Simulation summary

We ran DFT (PBE) on orthorhombic zinc germanium dinitride(010) surface (13.0 Å slab) and found that its IP is 5.97 eV.
We ran PET-OMat-S (machine-learned potential) on Tl substituting for Rb in CsRbSb2O6 (Fm-3m) (1 in 4) and found that its energy of substitution is 1.64 eV.